Ba2Ti5O9 [P4/mmm] was studied in r2SCAN+rVV10 (remark: the magnetic order is undecided), where its maximum local magnetic moment equals 0.33 μB, its saturation magnetic polarisation Js equals 0.02 T, its modulus of the electron spin polarization P(EF) equals 35 % and its magnetic energy difference ΔE = E_other − EFM (lowest-energy other order) equals -3 meV per magnetic atom.
Ba3InN [Amm2] was studied in r²SCAN, where its maximum local magnetic moment equals 0.56 μB, its saturation magnetic polarisation Js equals 0.00 T, its modulus of the electron spin polarization P(EF) equals 0.00 % and its magnetic energy difference ΔE = E_other − EFM (lowest-energy other order) equals -81 meV per magnetic atom.
SrRhTeO6 [P312] was studied in HSE06 (remark: the magnetic order is undecided), where its maximum local magnetic moment equals 0.54 μB, its saturation magnetic polarisation Js equals 0.09 T and its magnetic energy difference ΔE = E_other − EFM (lowest-energy other order) equals 0.0 meV per magnetic atom.
CsGdSiS4 [P212121] was studied in r²SCAN (remark: the magnetic order is undecided), where its maximum local magnetic moment equals 6.98 μB, its saturation magnetic polarisation Js equals 0.00 T and its magnetic energy difference ΔE = E_other − EFM (lowest-energy other order) equals 0.0 meV per magnetic atom.